[r2SCAN] Cl at the Σ3 (112)[1-10] twin (coherent, symmetric tilt) in bcc Mo, substitutional at Mo site, 2.74 solute atoms/nm²: shortest Cl-Mo distance = 2.44 Å, Bader charge of the Cl solute = -0.80 e, expansion normal to the boundary, relative to the clean one = 0.00 Å